DFT results

## Si: silicon with 2 Cu and 1 H added, and 1 Si removed, in charge state +1, structure 7ef4f9
PBEsol results
E − E_start: -0.71 eV